In3PAsSb (P3m1) / DFT (PBEsol) / stiffness matrix element C44 21.32 GPa / Poisson's ratio νH in the Hill approximation 0.307 / Vickers hardness predicted by an empirical model 3.515 GPa / vL (polycrystal) 3.936 km s⁻¹ / polycrystalline shear wave velocity 2.076 km s⁻¹ / Debye temperature from elastic constants 224.1 K
trigonal dititanium carbide (R-3m) / PET-OMAD-S (machine-learned potential) / stiffness matrix element C44 24.82 GPa / Poisson's ratio νH in the Hill approximation 0.309 / vL (polycrystal) 6.618 km s⁻¹ / polycrystalline shear wave velocity 3.480 km s⁻¹ / Debye temperature from elastic constants 493.5 K
CuAlSnTe4 (I-4) / AM05 / stiffness matrix element C44 23.33 GPa / Poisson's ratio νH in the Hill approximation 0.269 / vL (polycrystal) 3.276 km s⁻¹ / polycrystalline shear wave velocity 1.841 km s⁻¹ / Debye temperature from elastic constants 194.3 K
RbAuICl (R3m) / DFT (PBEsol) / stiffness matrix element C44 0.05 GPa
cesium zirconium bromide (P-3m1) / PET-OMAD-S (machine-learned potential) / stiffness matrix element C44 2.98 GPa / maximum zone-centre vibrational frequency of the computational cell 220.4 cm⁻¹ / Poisson's ratio νH in the Hill approximation 0.284 / vL (polycrystal) 2.077 km s⁻¹ / polycrystalline shear wave velocity 1.141 km s⁻¹ / Debye temperature from elastic constants 116.3 K
LiTiRuAs (F-43m) / DFT (PBEsol) / stiffness matrix element C44 104.9 GPa / Poisson's ratio νH in the Hill approximation 0.309 / vL (polycrystal) 6.002 km s⁻¹ / polycrystalline shear wave velocity 3.158 km s⁻¹ / Debye temperature from elastic constants 444.1 K
Rb3CO3F (P63/m) / SevenNet-0 (machine-learned potential) / stiffness matrix element C44 0.69 GPa / maximum zone-centre vibrational frequency of the computational cell 1359 cm⁻¹ / Poisson's ratio νH in the Hill approximation 0.388
CaLaAuGa (F-43m) / HSEsol / stiffness matrix element C44 34.80 GPa / Poisson's ratio νH in the Hill approximation 0.317 / vL (polycrystal) 3.545 km s⁻¹ / polycrystalline shear wave velocity 1.835 km s⁻¹ / Debye temperature from elastic constants 209.1 K